Compound  Case  Theory  Remark  Result
a free-standing (100) film of 8 cation layers cut from tetragonal (P42/nmc) HfO2  indexed on a 3.6 × 3.6 × 5.2 Å cell, with 1 HF taken up on each face per 37 Å² cell  r2SCAN+rVV10  not checked against measurements; it may have no barrier to the lower form; only metastable  cation Bader charge averaged over cation layer 1 on both sides (layer 1 = outermost) 2.64 e; cation Bader charge averaged over cation layer 2 on both sides (layer 1 = outermost) 2.67 e; cation Bader charge averaged over cation layer 3 on both sides (layer 1 = outermost) 2.67 e; cation Bader charge averaged over cation layer 4 on both sides (layer 1 = outermost) 2.67 e
a free-standing (100) film of 6 cation layers cut from monoclinic (P21/c) Hf0.5Zr0.5O2  Hf and Zr in alternate planes, with 2 HF taken up on each face per 27 Å² cell  r2SCAN+rVV10  not checked against measurements  cation Bader charge averaged over cation layer 1 on both sides (layer 1 = outermost) 2.71 e; cation Bader charge averaged over cation layer 2 on both sides (layer 1 = outermost) 2.67 e; cation Bader charge averaged over cation layer 3 on both sides (layer 1 = outermost) 2.66 e
a free-standing (001) film of 6 cation layers cut from polar orthorhombic (Pca21) ZrO2  polar axis c, at -1.5% biaxial strain, bare, faces named by its polarization as cut  r2SCAN+rVV10  not checked against measurements; the film left that phase as it relaxed, and what it became depends on the search  average Bader charge per cation in cation layer 1 from the P+ surface 2.60 e; average Bader charge per cation in cation layer 2 from the P+ surface 2.67 e; average Bader charge per cation in cation layer 3 from the P+ surface 2.68 e; average Bader charge per cation in cation layer 4 from the P+ surface 2.68 e; average Bader charge per cation in cation layer 5 from the P+ surface 2.67 e; average Bader charge per cation in cation layer 6 from the P+ surface 2.60 e